Calculated properties

When an antiparallel HfSe2/GaSe heterobilayer with AbbA CbA stacking (HfSe2 on top) (stacking written from the bottom layer up, anion sites capitalized, lattice mismatch fully accommodated by strain) is calculated with r2SCAN+rVV10 (remark: not checked against measurements), the zone-center VBM energy with the top-side vacuum level set to zero is -5.923 eV, the fraction of the VBM probability density in layer 1 from the bottom is 0.00 %, the fraction of the VBM probability density in layer 2 from the bottom is 100 %, the M-valley conduction band edge E_c relative to the vacuum level on the upper side is -4.990 eV, the projected weight of the lowest-energy conduction band state on layer 1 from the bottom is 1 % and the projected weight of the lowest-energy conduction band state on layer 2 from the bottom is 99 %.

When the AbA BaB AbA configuration of a MoS2/WS2/MoS2 heterostack (bottom → top) (stacking written from the bottom layer up, anion sites capitalized, lattice mismatch fully accommodated by strain) is calculated with HSE06 on r2SCAN+rVV10 geometries (remark: not checked against measurements), the zone-center VBM energy with the top-side vacuum level set to zero is -5.709 eV, the fraction of the VBM probability density in layer 1 from the bottom is 17 %, the fraction of the VBM probability density in layer 2 from the bottom is 66 %, the fraction of the VBM probability density in layer 3 from the bottom is 17 %, the conduction band minimum at K relative to the top vacuum level is -4.221 eV and the projected weight of the lowest-energy conduction band state on layer 1 from the bottom is 50 %.

When a 4-layer stack of InSe in AbbA BccB AbbA BaaB stacking (sites lettered from the bottom, anions in capitals) is calculated with rev-vdW-DF2 with spin-orbit coupling (remark: not checked against measurements), the energy of the top of the valence band measured from the vacuum level on the upper side, at 0.15 of the distance from Γ to K is -5.612 eV, the fraction of the VBM probability density in layer 1 from the bottom is 17 %, the fraction of the VBM probability density in layer 2 from the bottom is 36 %, the fraction of the VBM probability density in layer 3 from the bottom is 34 %, the fraction of the VBM probability density in layer 4 from the bottom is 14 % and the E_CBM(Γ) − E_vac (top side) is -5.026 eV.

We ran r2SCAN+rVV10 on a 3-layer stack of WSe2 in AbA CaC AcA stacking (sites lettered from the bottom, anions in capitals) (remark: not checked against measurements) and found that its zone-center VBM energy with the top-side vacuum level set to zero is -5.115 eV, its fraction of the VBM probability density in layer 1 from the bottom is 25 %, its fraction of the VBM probability density in layer 2 from the bottom is 57 %, its fraction of the VBM probability density in layer 3 from the bottom is 18 %, its vacuum-aligned CBM at fractional position 0.53 along Γ→K (top-side vacuum reference) is -3.766 eV and its projected weight of the lowest-energy conduction band state on layer 1 from the bottom is 16 %.

We ran rev-vdW-DF2 on a 3-layer stack of GaSe in AbbA BaaB AbbA stacking (sites lettered from the bottom, anions in capitals) (remark: not checked against measurements) and found that its energy of the valence band top measured from the vacuum level above is -5.529 eV and its conduction band edge E_c relative to the vacuum level on the upper side is -4.364 eV.

When a GaSe-type AlTe monolayer on a polar α-In2Se3 monolayer (1×1 on 1×1 cells, the polar layer strained to fit, the polar layer's dipole towards GaSe-type AlTe, which lies on its fourfold side) is calculated with rev-vdW-DF2 with spin-orbit coupling (remark: not checked against measurements), the zone-center VBM energy with the top-side vacuum level set to zero is -5.174 eV, the fraction of the VBM probability density in layer 1 from the bottom is 100 %, the fraction of the VBM probability density in layer 2 from the bottom is 0.00 %, the E_CBM(Γ) − E_vac (top side) is -4.276 eV, the projected weight of the lowest-energy conduction band state on layer 1 from the bottom is 80 % and the projected weight of the lowest-energy conduction band state on layer 2 from the bottom is 20 %.

When a bilayer of WSSe (S-W-Se from the bottom) on WSSe (Se-W-S from the bottom) in AbA CbC stacking (stacking sequence read from the bottom up, capital letters denote anions) is calculated with LDA (remark: not checked against measurements), the energy of the valence band top measured from the vacuum level above is -4.714 eV and the conduction band edge E_c relative to the vacuum level on the upper side is -3.671 eV.

When a 5-layer stack of BN in Ab Bc Ca Bc Cb stacking (sites lettered from the bottom, anions in capitals) is calculated with LDA (remark: not checked against measurements), the energy of the valence band top measured from the vacuum level above is -5.989 eV and the conduction band edge E_c relative to the vacuum level on the upper side is -1.987 eV.

We ran rev-vdW-DF2 on a stack of α-In2Se3-type Ga2Se3 (fourfold side up), α-In2Se3-type Ga2Se3 (fourfold side down) and α-In2Se3-type Ga2Se3 (fourfold side down) (bottom to top) in AcBbA BcCaB CaAbC stacking (stacking sequence read from the bottom up, capital letters denote anions) (remark: not checked against measurements; rough, as the gap is nearly or fully closed) and found that its energy of the valence band top measured from the vacuum level above is -6.178 eV and its conduction band edge E_c relative to the vacuum level on the upper side is -6.213 eV.

When a vertical heterostructure of one MoS2 monolayer on one polar α-In2Se3-type Ga2S3 monolayer (cells: 2×2 on √3×√3, twist: 30°, polar layer: strained to match, dipole away from MoS2, sixfold side at the interface) is calculated with rev-vdW-DF2 with spin-orbit coupling (remark: not checked against measurements), the valence band maximum relative to the vacuum above (at K in the supercell's folded zone) is -6.095 eV, the fraction of the VBM probability density in layer 1 from the bottom is 0.00 %, the fraction of the VBM probability density in layer 2 from the bottom is 100 %, the E_CBM − E_vac (top-side vacuum, Γ of the supercell BZ) is -5.402 eV, the projected weight of the lowest-energy conduction band state on layer 1 from the bottom is 94 % and the projected weight of the lowest-energy conduction band state on layer 2 from the bottom is 6 %.

When 1L WSSe (Se-W-S, Se side down) on 1L MoSe2 in the AbA CbC configuration (stacking written from the bottom layer up, anion sites capitalized, lattice mismatch fully accommodated by strain) is calculated with HSE06 on r2SCAN+rVV10 geometries (remark: not checked against measurements), the zone-center VBM energy with the top-side vacuum level set to zero is -6.090 eV, the fraction of the VBM probability density in layer 1 from the bottom is 14 %, the fraction of the VBM probability density in layer 2 from the bottom is 86 %, the vacuum-aligned CBM at fractional position 0.55 along Γ→K (top-side vacuum reference) is -4.332 eV, the projected weight of the lowest-energy conduction band state on layer 1 from the bottom is 87 % and the projected weight of the lowest-energy conduction band state on layer 2 from the bottom is 13 %.

We ran optB86b-vdW on a parallel bilayer of WS2 in AbA BcB stacking (at +2% biaxial strain, sites lettered from the bottom, anions in capitals) (remark: not checked against measurements) and found that its energy of the valence band top measured from the vacuum level above is -5.426 eV and its conduction band edge E_c relative to the vacuum level on the upper side is -4.413 eV.

When a 4-layer stack of MoSi2N4 in AbBcBbA BcCaCcB AbBcBbA BcCaCcB stacking (sites lettered from the bottom, anions in capitals) is calculated with rev-vdW-DF2 with spin-orbit coupling (remark: not checked against measurements), the zone-center VBM energy with the top-side vacuum level set to zero is -5.406 eV, the fraction of the VBM probability density in layer 1 from the bottom is 9 %, the fraction of the VBM probability density in layer 2 from the bottom is 10 %, the fraction of the VBM probability density in layer 3 from the bottom is 76 %, the fraction of the VBM probability density in layer 4 from the bottom is 5 % and the conduction band minimum at K relative to the top vacuum level is -3.837 eV.

When a 5-layer stack of MoS2 in AbA BaB CbC BcB CbC stacking (stacking sequence read from the bottom up, capital letters denote anions) is calculated with rev-vdW-DF2 with spin-orbit coupling (remark: not checked against measurements), the zone-center VBM energy with the top-side vacuum level set to zero is -5.510 eV, the fraction of the VBM probability density in layer 1 from the bottom is 11 %, the fraction of the VBM probability density in layer 2 from the bottom is 41 %, the fraction of the VBM probability density in layer 3 from the bottom is 34 %, the fraction of the VBM probability density in layer 4 from the bottom is 13 % and the fraction of the VBM probability density in layer 5 from the bottom is 2 %.

We ran HSE06 on r2SCAN+rVV10 geometries on monolayer GaS on a polar monolayer of α-In2Se3-type Ga2S3 (1×1 on 1×1 cells, the polar layer strained to fit, the polar layer's dipole towards GaS, which lies on its fourfold side) (remark: not checked against measurements) and found that its valence band edge position E_V relative to E_vac above the slab (at 0.31 of the path from Γ to M) is -5.809 eV, its fraction of the VBM probability density in layer 1 from the bottom is 100 %, its fraction of the VBM probability density in layer 2 from the bottom is 0.00 %, its M-valley conduction band edge E_c relative to the vacuum level on the upper side is -3.582 eV, its projected weight of the lowest-energy conduction band state on layer 1 from the bottom is 8 % and its projected weight of the lowest-energy conduction band state on layer 2 from the bottom is 92 %.

When a parallel bilayer of boron phosphide on WS2 in AbA Ca stacking (stacking written from the bottom layer up, anion sites capitalized, lattice mismatch fully accommodated by strain) is calculated with HSE06 on r2SCAN+rVV10 geometries (remark: not checked against measurements), the absolute K-point VBM position (referenced to the vacuum above) is -5.430 eV, the fraction of the VBM probability density in layer 1 from the bottom is 6 %, the fraction of the VBM probability density in layer 2 from the bottom is 94 %, the conduction band minimum at K relative to the top vacuum level is -4.088 eV, the projected weight of the lowest-energy conduction band state on layer 1 from the bottom is 4 % and the projected weight of the lowest-energy conduction band state on layer 2 from the bottom is 96 %.

We ran HSE06 on r2SCAN+rVV10 geometries on a 4-layer stack of H-MoTe2 in AbA BaB AcA CaC stacking (stacking sequence read from the bottom up, capital letters denote anions) (remark: not checked against measurements) and found that its zone-center VBM energy with the top-side vacuum level set to zero is -5.166 eV, its fraction of the VBM probability density in layer 1 from the bottom is 5 %, its fraction of the VBM probability density in layer 2 from the bottom is 27 %, its fraction of the VBM probability density in layer 3 from the bottom is 50 %, its fraction of the VBM probability density in layer 4 from the bottom is 19 % and its vacuum-aligned CBM at fractional position 0.60 along Γ→K (top-side vacuum reference) is -3.840 eV.

We ran rev-vdW-DF2 with spin-orbit coupling on an antiparallel bilayer of SnS2 in AbC AcB stacking (under a vertical pressure of 2 GPa, sites lettered from the bottom, anions in capitals) (remark: not checked against measurements) and found that its energy of the top of the valence band measured from the vacuum level on the upper side, at 0.41 of the distance from Γ to K is -6.783 eV, its fraction of the VBM probability density in layer 1 from the bottom is 50 %, its fraction of the VBM probability density in layer 2 from the bottom is 50 %, its M-valley conduction band edge E_c relative to the vacuum level on the upper side is -5.522 eV, its projected weight of the lowest-energy conduction band state on layer 1 from the bottom is 30 % and its projected weight of the lowest-energy conduction band state on layer 2 from the bottom is 70 %.

When a 4-layer MoSe2 slab with the stacking sequence AbA BcB CbC BaB (stacking sequence read from the bottom up, capital letters denote anions) is calculated with optB86b-vdW (remark: not checked against measurements), the energy of the valence band top measured from the vacuum level above is -5.258 eV and the conduction band edge E_c relative to the vacuum level on the upper side is -4.298 eV.

We ran HSE06 on r2SCAN+rVV10 geometries on a 3-layer stack of GaS in AbbA BccB AbbA stacking (stacking sequence read from the bottom up, capital letters denote anions) (remark: not checked against measurements) and found that its valence band edge position E_V relative to E_vac above the slab (at 0.12 of the path from Γ to M) is -6.347 eV, its fraction of the VBM probability density in layer 1 from the bottom is 24 %, its fraction of the VBM probability density in layer 2 from the bottom is 52 %, its fraction of the VBM probability density in layer 3 from the bottom is 24 %, its M-valley conduction band edge E_c relative to the vacuum level on the upper side is -3.677 eV and its projected weight of the lowest-energy conduction band state on layer 1 from the bottom is 18 %.

We ran rev-vdW-DF2 on a 2-QL Ga2S3 film (α-In2Se3 prototype) with AcBbA–BcCaB stacking and a tetrahedral–tetrahedral interface (stacking sequence read from the bottom up, capital letters denote anions) (remark: not checked against measurements) and found that its energy of the valence band top measured from the vacuum level above is -6.958 eV and its conduction band edge E_c relative to the vacuum level on the upper side is -5.463 eV.

When a monolayer of SnSe isostructural with SnS (ε_armchair = -2%, zigzag axis fixed, relaxed from a polar configuration) is calculated with PBEsol (remark: not checked against measurements; it has no polar well), the energy of the valence band top measured from the vacuum level above is -3.977 eV and the conduction band edge E_c relative to the vacuum level on the upper side is -3.545 eV.

We ran optB86b-vdW on a parallel-stacked PtSe2 (top)/SnS2 (bottom) bilayer in the AbC BcA configuration (stacking written from the bottom layer up, anion sites capitalized, lattice mismatch fully accommodated by strain) (remark: not checked against measurements) and found that its energy of the valence band top measured from the vacuum level above is -5.784 eV and its conduction band edge E_c relative to the vacuum level on the upper side is -5.355 eV.

We ran rev-vdW-DF2 with spin-orbit coupling on 1L MoSSe (Se-Mo-S, Se side down) on 1L MoSe2 in the AbA CbC configuration (stacking written from the bottom layer up, anion sites capitalized, lattice mismatch fully accommodated by strain) (remark: not checked against measurements) and found that its zone-center VBM energy with the top-side vacuum level set to zero is -6.077 eV, its fraction of the VBM probability density in layer 1 from the bottom is 22 %, its fraction of the VBM probability density in layer 2 from the bottom is 78 %, its vacuum-aligned CBM at fractional position 0.55 along Γ→K (top-side vacuum reference) is -4.841 eV, its projected weight of the lowest-energy conduction band state on layer 1 from the bottom is 67 % and its projected weight of the lowest-energy conduction band state on layer 2 from the bottom is 33 %.